Relaxed structures from a DFT study of one Ca atom on free-standing monolayer 1T-PtSe2 with one Se vacancy in the upper face

They can include metastable forms and reference structures, such as a clean host or a free molecule. Learned potentials proposed many of the starting structures, and made any amorphous part.

A slab (CaPt16Se31), relaxed in r2SCAN+rVV10:
48
Lattice="14.737 0 0 -7.3685 12.7626 0 0 0 17" pbc="T T F"
Se 3.869 2.236 6.899
Se 10.864 2.236 6.899
Se 7.366 8.294 6.899
Se -0.002 2.106 6.996
Se 7.366 2.128 7.029
Se -1.85 5.311 7.011
Se 1.846 5.311 7.011
Se 5.524 5.319 7.029
Se 9.209 5.319 7.029
Se -3.696 8.509 7.011
Se -0.002 8.51 7.003
Se 3.691 8.508 7.011
Se -5.548 11.711 6.996
Se -1.848 11.709 7.011
Se 1.844 11.709 7.011
Se 5.543 11.711 6.996
Pt 1.854 1.073 8.269
Pt 5.524 1.073 8.344
Pt 9.209 1.073 8.344
Pt 12.879 1.073 8.27
Pt -0.002 4.248 8.32
Pt 3.689 4.251 8.344
Pt 7.366 4.255 8.345
Pt 11.044 4.251 8.344
Pt -1.846 7.445 8.331
Pt 1.842 7.445 8.331
Pt 5.531 7.442 8.344
Pt 9.201 7.442 8.344
Pt -3.693 10.64 8.32
Pt -0.002 10.639 8.331
Pt 3.688 10.64 8.32
Pt 7.366 10.621 8.269
Se 3.636 0.003 9.644
Se 11.097 0.003 9.644
Se 1.818 3.151 9.644
Se 12.914 3.151 9.644
Se 5.549 9.612 9.644
Se 9.184 9.612 9.644
Se 5.526 3.193 9.679
Se 9.207 3.193 9.679
Se -3.676 6.388 9.681
Se -0.002 6.38 9.654
Se 3.672 6.389 9.681
Se 7.366 6.38 9.679
Se -1.847 9.575 9.654
Se 1.842 9.575 9.654
Se -0.002 12.752 9.682
Ca -0.002 0.001 10.101

A slab (CaPt16Se31), relaxed in r2SCAN+rVV10:
48
Lattice="14.737 0 0 -7.3685 12.7626 0 0 0 17" pbc="T T F"
Ca 7.367 10.317 6.422
Se 7.366 7.769 7.383
Se -3.681 8.524 7.826
Se 3.677 8.524 7.826
Se 7.366 2.102 7.898
Se -0.002 2.168 7.92
Se 3.768 2.2 7.883
Se 10.963 2.2 7.881
Se 5.489 5.215 7.87
Se 9.243 5.215 7.869
Se -1.855 5.323 7.911
Se 1.85 5.323 7.911
Se -0.002 8.524 7.877
Se -1.844 11.718 7.898
Se 1.839 11.717 7.898
Se -5.512 11.802 7.893
Se 5.508 11.802 7.893
Pt 5.53 7.403 9.085
Pt 9.202 7.403 9.084
Pt 1.824 1.137 9.19
Pt 5.498 1.061 9.248
Pt 9.235 1.061 9.248
Pt 12.908 1.137 9.189
Pt 7.366 4.221 9.208
Pt -0.002 4.292 9.241
Pt -1.851 7.469 9.199
Pt 1.847 7.469 9.2
Pt -3.701 10.641 9.182
Pt -0.002 10.65 9.218
Pt 3.697 10.641 9.182
Pt 7.366 10.791 9.211
Pt 3.675 4.255 9.266
Pt 11.058 4.255 9.266
Se 7.366 6.384 10.448
Se 5.617 9.579 10.398
Se 9.115 9.579 10.399
Se 3.616 0.003 10.545
Se 11.116 0.003 10.545
Se -3.724 6.449 10.523
Se -0.002 6.434 10.541
Se 3.72 6.449 10.523
Se -1.879 9.598 10.515
Se 1.874 9.598 10.514
Se 7.366 0 10.56
Se -1.799 3.171 10.577
Se 1.795 3.171 10.578
Se 5.527 3.188 10.573
Se 9.206 3.188 10.573

A slab (CaPt16Se31), relaxed in r2SCAN+rVV10:
48
Lattice="14.737 0 0 -7.3685 12.7626 0 0 0 17" pbc="T T F"
Ca 5.939 9.679 6.481
Se 7.491 7.661 7.196
Se 3.648 8.517 7.573
Se 3.73 2.172 7.728
Se 5.508 5.166 7.68
Se 1.842 5.311 7.746
Se -3.668 8.493 7.682
Se -0.016 8.522 7.71
Se -1.851 11.716 7.716
Se -5.548 11.777 7.662
Se 1.833 11.752 7.716
Se 7.375 2.1 7.756
Se -0.026 2.192 7.813
Se 10.954 2.24 7.777
Se 9.277 5.178 7.758
Se -1.861 5.318 7.806
Se 5.53 11.974 7.751
Pt 5.553 7.377 8.846
Pt 7.359 10.794 8.941
Pt 1.812 1.104 9.015
Pt 9.229 7.383 8.954
Pt 1.839 7.466 9.021
Pt -3.721 10.643 8.983
Pt -0.005 10.657 9.036
Pt 3.712 10.676 8.963
Pt 5.484 1.052 9.079
Pt 9.23 1.065 9.116
Pt 12.901 1.199 9.13
Pt 3.675 4.24 9.089
Pt 7.37 4.206 9.069
Pt 0.008 4.303 9.121
Pt -1.846 7.476 9.068
Pt 11.069 4.265 9.194
Se 5.626 9.576 10.153
Se 9.085 9.601 10.172
Se 7.336 6.387 10.274
Se 3.739 6.454 10.32
Se 1.893 9.612 10.315
Se -3.776 12.74 10.35
Se 1.81 3.166 10.434
Se 5.512 3.176 10.411
Se -3.705 6.475 10.426
Se 0.043 6.464 10.393
Se -1.871 9.616 10.351
Se 3.73 12.741 10.403
Se -0.019 12.754 10.395
Se -1.771 3.22 10.519
Se 9.195 3.182 10.468

A slab (CaPt16Se31), relaxed in r2SCAN+rVV10:
48
Lattice="14.737 0 0 -7.3685 12.7626 0 0 0 17" pbc="T T F"
Ca 14.735 0.001 6.408
Se 3.885 2.245 7.773
Se 10.847 2.246 7.772
Se 7.367 8.275 7.772
Se 7.367 2.133 7.912
Se -0.002 2.206 7.891
Se -1.851 5.338 7.932
Se 1.846 5.338 7.931
Se 5.529 5.316 7.912
Se 9.205 5.316 7.912
Se -3.673 8.495 7.931
Se -0.003 8.51 7.938
Se 3.669 8.494 7.931
Se -5.461 11.66 7.89
Se -1.825 11.696 7.931
Se 1.82 11.696 7.932
Se 5.456 11.661 7.891
Pt 1.835 1.061 9.117
Pt 12.901 1.06 9.119
Pt 7.367 10.643 9.117
Pt 5.521 1.071 9.237
Pt 9.212 1.071 9.237
Pt 3.686 4.249 9.236
Pt 11.048 4.248 9.237
Pt 7.367 4.255 9.24
Pt 5.532 7.446 9.236
Pt 9.201 7.446 9.237
Pt -0.002 4.288 9.251
Pt -1.845 7.447 9.273
Pt 1.839 7.447 9.273
Pt -3.658 10.62 9.251
Pt -0.003 10.637 9.273
Pt 3.653 10.62 9.252
Se 3.606 0.035 10.514
Se 11.127 0.035 10.514
Se 1.831 3.109 10.513
Se 12.902 3.108 10.515
Se 5.592 9.622 10.513
Se 9.141 9.623 10.514
Se 7.367 0.007 10.592
Se 5.521 3.19 10.56
Se 9.212 3.19 10.561
Se -0.003 6.365 10.59
Se 3.687 6.38 10.591
Se 7.367 6.386 10.559
Se 11.046 6.379 10.592
Se -1.86 9.582 10.591
Se 1.854 9.582 10.59

A slab (CaPt16Se31), relaxed in r2SCAN+rVV10:
48
Lattice="14.737 0 0 -7.3685 12.7626 0 0 0 17" pbc="T T F"
Ca 7.353 12.755 6.309
Se 0.011 2.19 7.881
Se 3.767 2.177 7.948
Se 10.891 2.218 7.88
Se 7.364 8.326 7.879
Se -5.468 11.68 7.881
Se 5.476 11.673 7.89
Se 7.36 2.131 8.002
Se -1.846 5.341 8.005
Se 1.843 5.341 8.016
Se 5.523 5.312 8.002
Se 9.195 5.311 7.997
Se -3.669 8.497 8.005
Se 0.004 8.513 8.014
Se 3.67 8.504 8.014
Se -1.823 11.692 8.016
Se 1.829 11.692 8.014
Pt 12.914 1.073 9.146
Pt 7.384 10.651 9.146
Pt 1.842 1.066 9.157
Pt 5.507 1.063 9.333
Pt 9.223 1.068 9.319
Pt 3.673 4.242 9.333
Pt -0.006 4.293 9.334
Pt 7.361 4.252 9.332
Pt 11.043 4.253 9.307
Pt -1.84 7.449 9.339
Pt 9.202 7.441 9.307
Pt 1.843 7.452 9.347
Pt 5.534 7.457 9.319
Pt -3.656 10.614 9.334
Pt 0.004 10.637 9.347
Pt 3.662 10.625 9.339
Se 3.582 0.019 10.598
Se 11.153 0.048 10.573
Se 1.805 3.096 10.598
Se 12.906 3.097 10.567
Se 9.213 3.192 10.648
Se 7.369 6.386 10.648
Se 5.616 9.638 10.572
Se 9.133 9.631 10.567
Se 7.371 0.01 10.66
Se 5.517 3.188 10.663
Se -0.002 6.426 10.69
Se 3.691 6.382 10.66
Se 11.049 6.381 10.654
Se -1.807 9.551 10.69
Se 1.819 9.561 10.691

A slab (CaPt16Se31), relaxed in r2SCAN+rVV10:
48
Lattice="14.737 0 0 -7.3685 12.7626 0 0 0 17" pbc="T T F"
Se 10.847 2.234 6.855
Se -0.194 2.256 6.901
Se 7.356 8.28 6.855
Se -5.514 11.47 6.901
Se 5.505 11.689 6.948
Se -1.838 5.282 7.002
Se 9.148 5.284 6.975
Se -3.715 8.534 7.002
Se -0.012 8.504 7.019
Se 3.659 8.485 6.994
Se 1.807 11.692 6.995
Se 7.246 2.122 7.097
Se 5.459 5.217 7.097
Se 1.856 5.285 7.14
Se -1.865 11.731 7.14
Se 3.414 1.973 7.791
Pt 12.758 1.087 8.193
Pt 7.319 10.509 8.193
Pt 9.193 1.065 8.311
Pt 11.024 4.238 8.304
Pt -1.87 7.431 8.307
Pt 5.516 7.433 8.311
Pt 9.18 7.432 8.304
Pt 3.669 10.629 8.295
Pt 7.353 4.248 8.394
Pt -0.047 4.274 8.408
Pt 1.827 7.456 8.371
Pt -3.692 10.588 8.408
Pt 0 10.621 8.371
Pt 5.572 1.014 8.583
Pt 3.662 4.322 8.583
Ca 0.73 0.424 8.874
Se 12.834 3.131 9.633
Se 11.033 6.373 9.638
Se 5.53 9.591 9.591
Se 9.127 9.553 9.632
Se 3.701 12.76 9.592
Se 9.218 3.179 9.668
Se -0.049 6.428 9.7
Se 7.36 6.397 9.668
Se 3.703 6.512 9.738
Se -1.829 9.51 9.7
Se 1.852 9.58 9.673
Se 0.12 12.717 9.738
Se 5.596 3.234 9.878
Pt 2.785 1.61 10.084
Se 1.721 3.736 10.145
Se -3.274 12.389 10.145

A slab (CaPt16Se31), relaxed in r2SCAN+rVV10:
48
Lattice="14.737 0 0 -7.3685 12.7626 0 0 0 17" pbc="T T F"
Se -0.393 2.374 6.471
Se -5.511 11.24 6.473
Se 5.495 11.683 6.707
Se 3.864 2.233 6.803
Se 10.905 2.201 6.755
Se 7.357 8.349 6.757
Se 3.667 8.474 6.831
Se 1.802 11.704 6.831
Se 7.322 2.123 6.908
Se -1.827 5.312 6.871
Se 1.864 5.296 6.878
Se 5.497 5.282 6.908
Se 9.191 5.309 6.854
Se -3.684 8.528 6.871
Se -0.019 8.5 6.862
Se -1.851 11.732 6.879
Ca 1.53 0.889 7.863
Pt 12.849 1.039 7.957
Pt 7.323 10.611 7.958
Pt 3.674 10.632 8.099
Pt 9.21 1.065 8.174
Pt 0.002 4.195 8.16
Pt 11.062 4.228 8.173
Pt 7.368 4.256 8.212
Pt -1.861 7.436 8.191
Pt 1.834 7.437 8.185
Pt 5.525 7.447 8.174
Pt 9.191 7.469 8.173
Pt -0.013 10.635 8.185
Pt -3.737 10.67 8.16
Pt 5.545 1.062 8.269
Pt 3.69 4.274 8.269
Se 12.91 3.072 9.433
Se 9.114 9.648 9.434
Se 5.563 9.662 9.403
Se 3.779 12.753 9.403
Se 9.229 3.185 9.512
Se 0.01 6.35 9.534
Se 7.371 6.404 9.512
Se 11.039 6.376 9.511
Se -1.866 9.599 9.535
Se 1.847 9.577 9.487
Se 5.536 3.198 9.582
Se 3.68 6.439 9.554
Se 0.047 12.734 9.554
Se 1.823 3.466 9.735
Se -3.456 12.612 9.735
Pt 2.289 1.323 10.529

A slab (CaPt16Se31), relaxed in r2SCAN+rVV10:
48
Lattice="14.737 0 0 -7.3685 12.7626 0 0 0 17" pbc="T T F"
Ca 2.111 1.221 6.422
Se 4.318 2.495 7.383
Se 1.82 5.314 7.825
Se -1.859 11.685 7.825
Se -0.103 2.088 7.893
Se 7.468 2.147 7.868
Se 10.941 2.163 7.882
Se -1.865 5.308 7.897
Se 9.226 5.329 7.897
Se 5.592 5.398 7.868
Se 7.342 8.397 7.883
Se -3.706 8.498 7.897
Se -0.02 8.499 7.876
Se 3.679 8.496 7.91
Se -5.614 11.632 7.893
Se 1.827 11.704 7.91
Se 5.485 11.678 7.922
Pt 5.553 1.088 9.084
Pt 3.717 4.269 9.084
Pt 1.702 0.985 9.209
Pt 12.833 1.012 9.191
Pt -0.004 4.237 9.182
Pt 11.062 4.231 9.247
Pt 7.391 4.27 9.207
Pt -1.86 7.437 9.217
Pt 1.819 7.426 9.199
Pt 9.193 7.468 9.247
Pt -3.702 10.644 9.182
Pt -0.03 10.628 9.199
Pt 3.646 10.616 9.241
Pt 7.291 10.611 9.191
Pt 9.207 1.056 9.265
Pt 5.516 7.449 9.265
Se 3.626 0.076 10.397
Se 1.877 3.106 10.397
Se 5.518 3.188 10.447
Se 12.919 3.131 10.545
Se -0.012 6.337 10.514
Se 3.638 6.314 10.522
Se 1.791 9.545 10.541
Se -1.888 9.587 10.514
Se 9.169 9.626 10.545
Se -0.083 12.76 10.522
Se 9.205 3.193 10.572
Se 7.366 6.378 10.572
Se 11.046 6.38 10.558
Se 5.515 9.619 10.578
Se 3.718 12.733 10.578

A slab (CaPt16Se31), relaxed in r2SCAN+rVV10:
48
Lattice="14.737 0 0 -7.3685 12.7626 0 0 0 17" pbc="T T F"
Se 7.405 2.095 6.815
Se -0.014 2.214 6.848
Se 3.813 2.225 6.773
Se 10.949 2.204 6.821
Se 9.231 5.224 6.838
Se -5.373 11.844 6.81
Se 5.411 11.815 6.85
Se -1.873 5.389 6.919
Se 1.84 5.389 6.891
Se 5.547 5.382 6.895
Se -0.018 8.541 6.946
Se -1.886 11.686 6.904
Se 1.897 11.687 6.935
Se 3.718 8.547 7.01
Se 7.358 8.476 6.981
Se -3.77 8.58 7.031
Pt 1.854 1.204 8.102
Pt 5.515 1.093 8.175
Pt 9.24 1.073 8.215
Pt 12.896 1.179 8.153
Pt 7.373 4.205 8.166
Pt -0.009 4.327 8.205
Pt 3.682 4.281 8.19
Pt 11.057 4.264 8.238
Pt 9.174 7.322 8.206
Pt -0.009 10.669 8.241
Pt -1.879 7.498 8.276
Pt 1.832 7.485 8.271
Pt -3.733 10.717 8.339
Pt 3.711 10.677 8.319
Pt 5.51 7.424 8.354
Ca 7.403 11.74 8.944
Pt 7.506 9.034 9.409
Se 7.36 0.04 9.534
Se 3.634 0.152 9.532
Se -1.803 3.217 9.54
Se 1.821 3.225 9.496
Se 5.523 3.196 9.504
Se 9.201 3.183 9.537
Se 11.127 0.085 9.568
Se 7.378 6.243 9.604
Se 3.628 6.341 9.605
Se -0.02 6.43 9.576
Se 11.022 6.389 9.584
Se -1.849 9.627 9.612
Se 1.82 9.606 9.62
Se 5.192 9.444 9.977
Se -5.238 10.043 10.227

A slab (CaPt16Se31), relaxed in r2SCAN+rVV10:
48
Lattice="14.737 0 0 -7.3685 12.7626 0 0 0 17" pbc="T T F"
Se 0.41 2.184 6.89
Pt 12.939 1.34 7.002
Se 10.713 2.136 7.087
Se -5.474 11.693 7.148
Se 5.507 11.689 7.064
Se 3.801 2.168 7.227
Se -1.851 5.251 7.197
Se 1.871 5.287 7.199
Se 9.191 5.273 7.236
Se 7.342 8.445 7.16
Se -3.672 8.47 7.193
Se 0.003 8.494 7.218
Se 3.721 8.566 7.221
Se 7.336 2.113 7.308
Se 5.52 5.339 7.274
Se -1.825 11.696 7.268
Se 1.815 11.715 7.283
Pt 7.408 10.735 8.426
Pt 1.904 0.994 8.476
Pt 0.011 4.199 8.5
Pt -1.84 7.392 8.524
Pt 1.858 7.442 8.524
Pt 9.198 7.44 8.516
Pt -3.677 10.595 8.525
Pt 5.505 1.038 8.635
Pt 3.68 4.235 8.591
Pt 11.04 4.195 8.55
Pt 7.35 4.257 8.601
Pt 5.542 7.503 8.58
Pt -0.004 10.604 8.591
Pt 3.704 10.708 8.551
Pt 9.135 1.042 8.653
Ca 13.573 0.706 9.605
Se 0.021 6.323 9.823
Se 11.037 6.35 9.84
Se 9.159 9.607 9.792
Se 5.597 9.702 9.845
Se 1.811 3.097 9.861
Se 5.511 3.188 9.948
Se 9.195 3.192 9.93
Se 3.683 6.402 9.883
Se 7.375 6.41 9.891
Se -1.853 9.508 9.875
Se 1.869 9.549 9.878
Se -3.761 12.687 9.898
Se -0.048 12.702 9.979
Se -1.831 3.471 10.059
Se 3.461 12.649 10.11
